First-principles data

According to transition-state theory on rev-vdW-DF2//r2SCAN+rVV10, MoO2Cl2 adsorbed on a full inhibitor layer of (diethylamino)trimethylsilane (bound by SiMe3(NEt2) + H* → SiC3H9* + C4H11N; 2.8 per nm²) on a-SiO2 (4.1 OH/nm²) (cell footprint 1.45 nm², gas pressure set to 10 Pa) (remark: not checked against measurements; one patch of a glass that a learned potential made; the slab has a lower form; with estimated vibrations) has a log10(equilibrium coverage) of the molecularly adsorbed species at 400 °C, as a fraction of sites and with reactions neglected of -10.5.

At the transition-state theory on rev-vdW-DF2//r2SCAN+rVV10 level, 3-hexyne adsorbed on bare TiN(100) (1.16 nm² cell, gas at 10 Pa) (remark: not checked against measurements) shows a log10(equilibrium coverage) of the molecularly adsorbed species at 250 °C, as a fraction of sites and with reactions neglected of -6.7.

At the transition-state theory on ωB97M-V//r2SCAN+rVV10 level, tricarbonyl(trimethylenemethane)ruthenium adsorbed on a full inhibitor layer of (dimethylamino)trimethylsilane (bound by SiMe3(NMe2) + H* → SiC3H9* + C2H7N; 2.5 per nm²), less one molecule per cell, on NH2/OH/NH-terminated amorphous Si2N2O (1.7, 3.4 and 3.4 groups/nm², respectively) (cell footprint 1.18 nm², gas pressure set to 10 Pa) (remark: not checked against measurements; one patch of a glass that a learned potential made; the slab has a lower form; with estimated vibrations) shows a log10(equilibrium coverage) of the molecularly adsorbed species at 250 °C, as a fraction of sites and with reactions neglected of -7.8.

At the transition-state theory on rev-vdW-DF2//r2SCAN+rVV10 level, H2O adsorbed on a full inhibitor layer of CF3COOH (bound by CF3COOH + NH2* → C2O2F3* + NH3; 3.4 per nm²) on a-Si3N4 with an areal density of 4.3 per nm² for NH2 and 4.3 per nm² for NH (cell footprint 1.16 nm², gas pressure set to 10 Pa) (remark: r2SCAN+rVV10 missed its lab check on layers' densities and losses; one patch of a glass that a learned potential made; the slab has a lower form) shows a log10(equilibrium coverage) of the molecularly adsorbed species at 250 °C, as a fraction of sites and with reactions neglected of -6.1.